Calculated properties

Q: What does r²SCAN+U give for Cu9Mg8Fe3Sb4O27 (No. 150)?
A: The energy gain of the lowest magnetic state found (collinear or noncollinear) over the trial's own order is 22.1 meV per magnetic atom, the non-collinear energy gain ΔE at fixed cell and atomic positions is 25.3 meV per magnetic atom, the ∠(S_i, S_j) for the closest spins that are neither parallel nor antiparallel is 120 degrees, the noncollinear stabilization energy relative to the most stable collinear configuration is 22.1 meV per magnetic atom, the energy gain of noncoplanar order over the lowest coplanar or collinear state is 0.0 meV per magnetic atom and the energy of the FM state above the lowest magnetic order (collinear or noncollinear) is 321 meV per magnetic atom.

Task: estimate the r²SCAN result for Y2Zn2TaN5 (No. 6).
Answer: calculated smallest direct gap 0.69 eV

Task: estimate the r²SCAN result for W7Si3 (No. 129).
Answer: net magnetic moment μ 0.0 Bohr magnetons per atom

Task: estimate the r²SCAN+rVV10 result for TaO2(NO3) (No. 2).
Answer: net magnetic moment μ 0.0 Bohr magnetons per atom

Q: What does r²SCAN+U+rVV10 give for VO(NO3)2 (No. 130)?
A: The mean atomic volume is 13 Å3/atom.

When CoO (rock salt, Fm-3m) is measured, the ordered moment is 3.8 μB (for Co).
Q: What does r²SCAN+U give for cobalt(II) oxide (No. 136)?
A: The highest magnetic moment on any atom is 2.45 μB, the magnetization is 0.00 T and the energy by which FM order is favored over the best competing order is -54 meV per magnetic atom.

Q: What does r²SCAN give for the (001) facet of V4MnFe3 (No. 115)?
A: The E_surf is 2.6 J m⁻².

Q: What does r²SCAN give for Hf6MnBi2 (No. 189)?
A: The theoretical density is 13.08 g/cm³, the crystal binding energy relative to isolated atoms is 5.31 eV per atom and the DOS(E_F) is 0.386 per eV per atom.

Q: What does r²SCAN give for SrTiTeO5 (No. 11)?
A: The formation energy from the elements is -2.5 eV per atom.

Q: What does r²SCAN+rVV10 give for ScInSb2 (No. 7)?
A: The mean atomic volume is 29 Å3/atom.

Task: estimate the r²SCAN+rVV10 result for RhZrSbSe5 (C2/m).
Answer: formation energy from the elements -0.8 eV per atom

Q: What does r²SCAN give for BeZnGe2As4 (No. 121)?
A: The shear elastic modulus is 51 GPa and the Young's modulus is 124 GPa.

Q: What does r²SCAN give for HfAgSn2 (I-4m2)?
A: The net magnetic moment μ is 0.0 Bohr magnetons per atom.

Task: estimate the r²SCAN+U result for MnOF (P-421m).
Answer: highest magnetic moment on any atom 3.52 μB, magnetization 1.42 T and energy by which FM order is favored over the best competing order 39.9 meV per magnetic atom

Q: What does r²SCAN give for Pd9Te (Cmmm)?
A: The theoretical density is 11.58 g/cm³, the decomposition energy (negative if stable) is 39 meV/atom, the crystal binding energy relative to isolated atoms is 4.00 eV per atom and the DOS(E_F) is 1.19 per eV per atom.

Q: What does r²SCAN give for the (021) facet of CuZnGaSe2S (No. 21)?
A: The E_surf is 0.5 J m⁻².

Task: estimate the r²SCAN+U result for K4AgCuGeF12 (No. 109).
Answer: net magnetic moment μ 0.0 Bohr magnetons per atom

Q: What does an optimally tuned hybrid (PBE-based, with a spin-orbit correction) give for WTeO6 (No. 74)?
A: The calculated E_g^dir − E_g (optimally tuned hybrid) is 0.29 eV.

Q: What does r²SCAN+U give for Ni2MnF6 (P42/mnm)?
A: The net magnetic moment μ is 0.0 Bohr magnetons per atom.

Task: estimate the HSE result for Cs2MnCl7 (I4/mmm) (remark: the magnetic order is undecided).
Answer: highest magnetic moment on any atom 3.69 μB, magnetization 0.00 T and energy by which FM order is favored over the best competing order 0.0 meV per magnetic atom

Task: estimate the r²SCAN result for BaMg3O4 (No. 8).
Answer: mean atomic volume 15 Å3/atom

Task: estimate the r²SCAN+rVV10 result for the (021) facet of Cs2BaTiSe5 (No. 62).
Answer: E_surf 0.3 J m⁻²

Q: What does r²SCAN give for Ta2VN5 (Cmc21)?
A: The net magnetic moment μ is 0.0 Bohr magnetons per atom.

Q: What does r²SCAN+rVV10 give for BiSnF5 (No. 7) (spin polarization neglected)?
A: The theoretical density is 6.62 g/cm³ and the crystal binding energy relative to isolated atoms is 4.03 eV per atom.